First-principles data

| crystal | symmetry | system | theory | remark | result |
|---|---|---|---|---|---|
| thermal ALD of TiAl on Al-terminated γ-TiAl(110) from TiF4, then Al(N(CH3)2)3, then H2 | - | doses: 10 Pa for 2 s then 100 Pa for 10 s then 100 Pa for 10 s, with 5 s purges | a mean-field microkinetic model on r2SCAN+rVV10//rev-vdW-DF2 (worse than guessing on published processes) | this model missed its lab check; saturation is unsure, as dense layers rebuild the surface; the slab's lower magnetic state isn't used; no growth of TiAl, with solid TiC favoured; that may be false, as this functional puts deposition too far uphill; the outcome rests on a by-product's vapour pressure, which is very unsure | net Al gain per ALD cycle at a substrate temperature of 400 °C 0.00 atoms/nm²; net Ti gain per ALD cycle at a substrate temperature of 400 °C 0.00 atoms/nm² |
| CHCHC on the silicon-terminated IrSi(011) surface, Miller index referred to axes b < a < c | - | - | rev-vdW-DF2 | this method missed its lab check | ΔE_form (ref. CH4(g) and H2(g)) 3.84 eV |
| hydroxylated m-HfO2(-111) with terminal and bridging OH coverages of 2.3 and 2.3 nm⁻² | - | Cl atom (in Cl3Hf; bonded to Hf, and to Hf of the surface; one of 2 alike) of reacted HfCl4 (split into Cl3Hf (on Hf and O) and Cl (on Hf)), adsorption density 0.76 nm⁻² | HSE06 ΔSCF on r2SCAN+rVV10 geometries | its lab check passed, but had no case like this; other products may be lower | Cl 2p3/2 core-level binding energy (CLBE, from the surface's pre-adsorption vacuum level, aligned to one measured peak) 203.85 eV |
| Pd2Tl | Pnma | r2SCAN cell and atomic positions, with c > a > b | HSE06 + Boltzmann transport with a constant mean free path | the same calculation in r2SCAN missed its lab check; so anisotropic that a polycrystal's value can lie far from the mean | apparent carrier density 1/(e·abs(⟨RH⟩)) at 295 K 5.94 ×10²² cm⁻³; Hall mobility at 295 K normalized to a 1 nm mean free path 0.730 cm²/Vs |
| conversion of cyclic BBB to open-chain BBB (both adsorbed) on Ir(211) | - | - | harmonic transition-state theory on optB88-vdW//rev-vdW-DF2 | the same calculation in rev-vdW-DF2 missed its lab check on barriers; no saddle, as the path falls straight to the products | log10 k_fwd (s⁻¹) at 200 °C 13.0; log10 k_fwd (s⁻¹) at 300 °C 13.1; log10 k_fwd (s⁻¹) at 400 °C 13.1; 300 °C reverse rate constant, log10(k/s⁻¹) 6.9 |
| decomposition of adsorbed CH2NH to adsorbed CH2 and adsorbed NH on the Cu(111) surface | - | - | rev-vdW-DF2 | this method missed its lab check | ETS − EIS, with the adsorbed reactant as initial state 1.54 eV; transition-state energy relative to the gas-phase reactant 0.79 eV |
| clean (100)-oriented TiN surface | - | tricarbonyl(trimethylenemethane)ruthenium adsorbed on a full inhibitor layer of hexafluoroacetylacetone (enol) (bound by Hhfac → C5HO2F6* + ½ H2; 2.8 per nm²), cell footprint 1.78 nm² | r2SCAN+rVV10 | its electronic state is in doubt | minimum interatomic distance between O of the adsorbed molecule and H of the inhibitor layer 2.42 Å; Ru height of the precursor above the pristine layer's top heavy atom 2.5 Å; net Bader charge on the adsorbed molecule 0.02 e |
| bare amorphous InGaZnO4 | - | In atom (in C6H15InN; bonded to 2 C and N, and to O of the surface) of reacted (3-dimethylaminopropyl)dimethylindium (split into C6H15InN (on O) and CH3 (on In)), coverage 0.86 per nm² | PBEsol ΔSCF on r2SCAN+rVV10 geometries | its lab check passed, but had no case like this; one small patch, and a learned potential made the glass; its calibration, in a metal, may not carry over; other products may be lower | In 3d5/2 core-level binding energy (CLBE, from the surface's pre-adsorption vacuum level, aligned to one measured peak) 450.25 eV |
| gas-phase ion-pair formation e⁻ + IrCp(chd) → Ir(chd)⁺ + Cp⁻ + e⁻ | - | chd: 1,3-cyclohexadiene | B2GP-PLYP-D3(BJ)//ωB97X-D3(BJ) | not checked against measurements | thermodynamic threshold (T = 0 K) 9.84 eV |
| diamond-cubic Ge | Fd-3m | Ag on Ge's site | HSE06 | - | nearest-neighbour distance dNN of Ag (neighbour: Ge), charge -2 2.41 Å; off-centre displacement of the Ag atom at charge -2 0.04 Å |
| electron-impact fragmentation of CoFCl2 gas into the cation CoFCl⁺ and the atomic anion Cl⁻ | - | - | PBE0-D3(BJ)//ωB97X-D3(BJ) | not checked against measurements | thermodynamic threshold (T = 0 K) 9.14 eV |
| Co(CO)3 adspecies on the Si termination of CoSi2(111) | - | - | rev-vdW-DF2 | some starts fell apart, so it may be short-lived | adsorbate net charge from Bader charge analysis -0.23 e; work-function difference between the surface with and without the adsorbate, one adsorbate per 1.12 nm² 0.14 eV; harmonic ν_max of the adsorbate 2028 1/cm |